Calculated properties

α-Al2O3 (space group R-3c), C on O's site, charge +2, atom: C with 2 O at 1.54 to 1.60 Å and 3 Al at 2.02 to 2.14 Å, part of the defect by r²SCAN ΔSCF (remark: such values missed their lab check) -> C 1s initial-state CLS vs. C_Al (q = +1) -4.68 eV
(2×2)-O/Ru(0001) (0.25 ML, hcp hollow), C atom (in C9H15Pt; bonded to 3 H and Pt; one of 3 alike) of the adsorbed product of the step Pt(MeCp)Me3 → C9H15Pt* + H* (Pt(MeCp)Me3 dissociates at a C-H bond of the ring's methyl), adsorbate coverage of 0.99 per nm² by r²SCAN ΔSCF on r²SCAN+rVV10 geometries (remark: not checked against measurements; the product may have lower forms) -> initial-state part of the C 1s shift (relative to C bonded to 3 H and Pt in gaseous Pt(MeCp)Me3, after adding the adsorbate-free surface's work function) 1.38 eV
bare TiN(100) surface, C atom (bonded to H, C and N; 4.3 Å above the adsorbate-free surface's top heavy atom) of intact adsorbed imidazole, adsorbate coverage of 0.86 per nm² by r²SCAN ΔSCF on r²SCAN+rVV10 geometries (remark: not checked against measurements) -> initial-state part of the C 1s shift (relative to C bonded to H, C and N in gaseous imidazole, 1.37 and 1.37 Å from its heavy neighbours, after adding the adsorbate-free surface's work function) 1.17 eV